Calculated properties

We ran rev-vdW-DF2 on IrRh(110) surface (Pmmn, No. 59) (11.0 Å slab) (remark: doubtful: it includes the strain energy of another functional's geometry) and found that its surface energy is 2.6 J m-2.
When substitutional Se on the N site (SeN) in Y2CN2O2 (P-3m1, No. 164) (site fraction 1/18) is calculated with r2SCAN+rVV10, the total spin moment per cell is 1 μ_B and the largest single-site spin moment (m_max) is 0.186 μ_B.
When substitutional I on the S site (IS) (5-fold site) in Y2OS2 (P21/c, No. 14) (site fraction 1/16) is calculated with hybrid DFT (HSE06), the theoretical maximum bandgap in the neighbourhood of the Fermi energy is 2.934 eV, the theoretical electronic gap between occupied and empty levels is 0.542 eV, the total spin moment per cell is 1 μ_B and the largest single-site spin moment (m_max) is 0.090 μ_B.
When CsKRb2Ca4As4 (I4mm, No. 107) is calculated with r2SCAN-L (remark: doubtful: it includes the strain energy of another functional's geometry), the enthalpy of mixing ΔH_mix from the P4mm end members CsRbCa2As2 and KRbCa2As2 is 0.764 meV per atom.
We ran DFT (r2SCAN) on the (110) surface of La4GeP2 (Cmcm) (8.1 Å film) and found that its average nearest-neighbor distance is 2.856 angstrom, its z_max − z_min of the slab's atomic positions is 7.896 angstrom and its minimum distance between any two atoms is 2.775 angstrom.
We ran HSEsol on Hg2ZnSTe2(100) surface (I-4m2, No. 119) (6.5 Å slab) (remark: doubtful: it includes the strain energy of another functional's geometry) and found that its surface energy is 0.3 J m-2.
When Pt6Zn2Pb3Sb (Pm, No. 6) is calculated with SevenNet-l3i5 (machine-learned potential) (remark: doubtful: it relaxed to a cell whose proportions differ from the given one's by over 8%), the G_VRH is 24.84 GPa, the Young's modulus (Voigt–Reuss–Hill average) is 68.68 GPa, the maximum zone-centre vibrational frequency of the computational cell is 213.7 1/cm, the enthalpy of mixing ΔH_mix from the Cmcm end members Pt3ZnSb2 and Pt3ZnPb2 is 2.186 meV per atom, the polycrystalline Poisson's ratio ν (Hill average) is 0.382 and the vL (polycrystal) is 3.078 km s⁻¹.
We ran DFT (PBEsol) on Na4GaI5(010) surface (C2/m, No. 12) (9.1 Å slab) and found that its theoretical Eg (direct) is 2.913 eV.
We ran vdW-DF2 on Pt substituting for Ni in NbNi3Se4 (P-43m) (1 in 12) (remark: doubtful: the moment doesn't fit the electron count, so bands are partly filled on this k-mesh) and found that its theoretical electronic gap between occupied and empty levels is 0.000 eV.
We ran DFT (PBEsol) on Sr4Ca3Zn2(010) surface (C2/m, No. 12) (8.5 Å slab) and found that its DOS near EF (about ±0.2 eV) is 1.288 states/eV per atom.
We ran TASK on CeCuOTe(100) surface (P4/nmm, No. 129) (8.1 Å slab) and found that its ionisation energy is 2.0 eV.
We ran r2SCAN+D4 on the (100) surface of BaAl2S4 (I422) (15.3 Å film) and found that its electron affinity is 2.5 eV.
We ran optB88-vdW on the (11-20) surface of HfTi3As2P2 (P3m1) (5.3 Å film) (remark: doubtful: it includes the strain energy of another functional's geometry) and found that its surface energy is 1.8 J m-2.
We ran hybrid DFT (HSE06) on Na4SnSe4 (P-421c, No. 114) and found that its theoretical Eg (direct) is 2.490 eV.
When Cd2Hg3STe4(010) surface (Cm, No. 8) (6.8 Å slab) is calculated with optPBE-vdW, the ionisation energy is 5.3 eV.
When V substituting for Mg (6-fold site) in Mg2TiO4 (P4122) (1 in 8) is calculated with DFT (r2SCAN), the ΔE_sub is 1.2 eV.